Calculated properties

Crystal; Symmetry; Functional; Remark; DOS within ~0.4 eV of EF [states/eV per atom]; Electron spin polarization in an energy window around EF [%]; Maximum spin magnetic moment on a single atom [μ_B]
MoSn3S8; R-3m; DFT-PBEsol; doubtful: differences from other cells or methods may come from unequal k-meshes, smearings or other settings; 0.436; 21.78; 0.770